We ran r2SCAN on the Ti-Nb-Rh compound Ti2Nb5Rh (Pbam) and found that its plasma energy is 4.99 eV, its √⟨v_F²⟩ is 3.70 ×10⁵ m/s, its ρλ is 7.80 ×10⁻¹⁶ Ω m², its ωp,min is 3.58 eV, its maximum plasma energy ħω_p is 5.87 eV and its ρ × λ (best axis) is 5.55 ×10⁻¹⁶ Ω m².